bare Mo(110), reaction [C8H17S]* + MoCl5 → Cl* + [C8H17S]MoCl4* at a full inhibitor layer of 1-octanethiol (bound by OctSH → C8H17S* + ½ H2; 5.9 per nm²), less one molecule per cell,, 1.54 nm² cell, gas at 10 Pa
functional: transition-state theory on r²SCAN+rVV10
remark: not checked against measurements; each molecule is taken to wait as the bound ion; from a constrained structure, not a true saddle; the adsorbed precursor is ionized, so this holds only at about one per cell; the rate leaves out the wait in a deeper state, so may be far too fast; the reference layer relaxed to a lower form; the top may be a constrained point on the way into the layer; with estimated vibrations
Arrhenius activation energy of the surface reaction starting from the adsorbed state at 400 °C: 1.08 eV
log10 of the first-order pre-exponential factor for reaction of the adsorbed species in s⁻¹ at 400 °C: 12.2
base-10 logarithm of the unimolecular rate constant from the adsorbed state in s⁻¹ at 400 °C: 4.1

dissociation of gaseous Al(OAc)₃ into Al(OAc)₂ and OAc
functional: PBE0-D3(BJ)//ωB97X-D3(BJ)
remark: not checked against measurements
bond dissociation energy D_0: 5.69 eV

Cu in Fm3̄m, #225, free-standing (111) nanofilm (thickness 1.86 nm), 9 atomic planes, ordered array of 9 H adatoms per nm² on the upper surface, at 300 K, current flow in the [12̄1] direction
functional: PBEsol on rescaled r²SCAN geometries
remark: not checked against measurements
ballistic conductance divided by width (G_b/W): 21.5 G₀/nm
ballistic electrical conductance divided by cross-section area: 0.901 ×10¹⁵ S/m²
ballistic conductance per unit area normalised by its bulk value: 0.792
bulk-normalized conductivity (CRTA, same τ as bulk): 0.590
G_bal/G_bal,clean along the same crystal direction: 0.811

unsupported slab model of β-Ga₂O₃(100) built from 3 cation layers of the C2/m crystal, clean slab, indexed to a 12.2 × 3.0 × 5.8 Å bulk cell
functional: one-shot HSE06 on r²SCAN+rVV10 orbitals and geometries
remark: not checked against measurements; the k-mesh can miss a band edge
E_vac − E_VBM at the surface with the higher E_vac: 9.12 eV
ionization potential (IP) at the face with the lower vacuum level: 7.07 eV
electron affinity of the surface with the higher vacuum level: 6.08 eV
depth of the conduction band minimum below the lower of the two surface vacuum levels: 4.03 eV
calculated VBM–CBM gap (counting any surface states): 3.04 eV

surface-hydroxylated (0001) α-Al₂O₃ (areal density of bridging OH = 15.3 nm⁻²), surface O atom (bonded to H and 2 Al, and to Zr of the adsorbate; donating 2 H bonds to O; level with the adsorbate-free surface's top heavy atom; one of 3 alike) beside intact adsorbed ZrF4, adsorption density 0.73 nm⁻²
functional: r²SCAN ΔSCF on r²SCAN+rVV10 geometries
remark: its lab check passed, but had no case like this
oxygen 1s ionisation energy referred to the adsorbate-free surface's vacuum level after calibration against a single measured line: 535.95 eV
ΔBE(O 1s) vs. the substrate peak: 1.71 eV
ΔBE_initial(O 1s) vs. substrate peak: 1.11 eV
screening component of the substrate-referenced oxygen 1s binding-energy shift: 0.60 eV

3C-SiC:Ge (F-43m, [Ge] = 3.0×10²¹ cm⁻³, 6.25% of Si sites), periodic charge-neutral doping, pristine r2SCAN lattice constants, SOC not included
functional: r2SCAN meta-GGA
remark: not checked against measurements
number of free carriers per dopant atom in the host bands: 0.00

2H-MoSe₂, C_Mo defect, under the most favourable growth conditions for the dopant, Δμ_C = 0 eV and Δμ_Mo = -2.27 eV relative to the elemental phases
functional: r²SCAN+rVV10 with HSE06 band edges
remark: the defect may not keep this charge in a larger cell; not checked against measurements
E_f(q = +2, E_F = E_VBM): 5.55 eV

AcBbA BcCaB-stacked α-In₂Se₃ bilayer with the fourfold-coordinated sides facing inward, vertical pressure P_z = 1 GPa, site labels in bottom-up order, uppercase anions
functional: rev-vdW-DF2 with spin-orbit coupling
remark: not checked against measurements; a layer's own planes slip at some shifts, so it may keep its form only by symmetry
calculated VBM–CBM gap: 0.43 eV

one Fe atom on a free-standing graphene membrane with a F-terminated nanopore made by removing one six-membered ring, with 6 rim atoms bearing one F each, landing site, 72 atoms in the sheet supercell
functional: r²SCAN+rVV10
work function on the adatom side of the sheet: 4.11 eV

non-crystalline Ga-Zn oxide of metal composition Ga:Zn = 2:1, O atom (bonded to 3 Zn at 1.81 to 1.91 Å), defect-free, melt-quenched sample 2
functional: r²SCAN with semicore states
remark: such values missed their lab check; a learned potential made the glass
¹⁷O quadrupolar coupling constant C_Q: 5.23 MHz

free-standing wurtzite (P6_3mc) AlN(112̄0) slab with 10 cation layers, 1 H₂O adsorbed on each surface per 27 Å² cell
functional: r²SCAN+rVV10
remark: not checked against measurements
interlayer separation Δz between cation planes 1 and 2 (plane 1 at the surface, two-face average): 1.457 Å
interlayer separation Δz between cation planes 2 and 3 (plane 1 at the surface, two-face average): 1.569 Å
interlayer separation Δz between cation planes 3 and 4 (plane 1 at the surface, two-face average): 1.552 Å
interlayer separation Δz between cation planes 4 and 5 (plane 1 at the surface, two-face average): 1.550 Å
interlayer separation Δz between cation planes 5 and 6 (plane 1 at the surface, two-face average): 1.553 Å

zinc-blende SiC, Hᵢ-Va_C, lowest-energy configuration for each charge state
functional: r2SCAN meta-GGA
remark: not checked against measurements
defect relaxation volume in charge state +1 at E_F = E_VBM: 1.3 Å3
relaxation volume at charge +1, Fermi level at the bottom of the conduction band: 0.8 Å3
biaxial strain coefficient of the defect formation energy ((001) plane, tensile positive), lowest value over all orientations, charge state +1, Fermi energy at the valence-band edge: -115 meV/%
max. slope of formation energy vs. (001) biaxial tensile strain across orientational variants of the defect, q = +1, E_F = VBM: 157 meV/%
strain sensitivity of the defect formation energy under [110] uniaxial tensile stress, signed minimum over orientations (q = +1, Fermi level at VBM): -61 meV/%
max. dE_f/dε over orientations (uniaxial stress ∥ [110], tensile ε > 0, q = +1, E_F = E_VBM): 113 meV/%

free-standing rutile (P42/mnm) GeO₂(001) slab with 6 cation layers, clean surface
functional: one-shot HSE06 on r²SCAN+rVV10 orbitals and geometries
remark: this method missed its lab check; the k-mesh can miss a band edge
IP (bulk VBM, average of both sides): 8.21 eV

Zr(C₂H₃O₂)(OH)₄(H₂O)⁻ (aq), distorted octahedral, singlet, ligand bound by 1 carboxyl O; ligand, in any protonation state: acetate
functional: B3LYP-D4/C-PCM with no outer waters
Zr–O_carboxyl bond distance: 2.237 Å
shortest distance from Zr to a coordinated hydroxide oxygen: 2.031 Å
longest Zr–OH bond: 2.059 Å
distance between zirconium and the coordinated water oxygen: 2.384 Å

La-doped HfO₂/SiO₂/Si(001), O atom (bonded to 1 Si at 1.63 Å, 1 Hf at 2.22 Å and 1 La at 2.63 Å; 0.4 Å into the amorphous SiO2 from the SiO2/HfO2 interface nearest the channel's lower face) in a stack
functional: PBEsol ΔSCF on HSE06 geometries
remark: atoms' shifts narrowly missed their lab check; one small model of the interface
O 1s core-level shift relative to the mean binding energy inside the amorphous SiO₂ on the channel's top face: -1.12 eV
oxygen 1s chemical shift excluding final-state screening, referred to the average photoemission line inside the amorphous SiO₂ on the upper surface of the channel: -0.47 eV
O 1s final-state shift vs. the mean peak position inside the a-SiO₂ on the channel's top face: -0.65 eV

Pd₂In₃ in P3̄m1, #164
functional: PBEsol + Boltzmann transport
remark: the same calculation in r2SCAN missed its lab check
electron-phonon resistivity at 295 K along [100]: 7.91 μΩ cm
c-axis phonon-limited resistivity at 295 K: 12.1 μΩ cm
directionally averaged electron-phonon resistivity at 295 K: 8.95 μΩ cm